DFT results

[r2SCAN] A15 Ta₃Au, Na incorporated on the Ta sublattice (Na(Ta)), on 1 of 24 sublattice sites: mean density of states in a window of roughly ±0.4 eV centred on EF = 0.930 states/eV per atom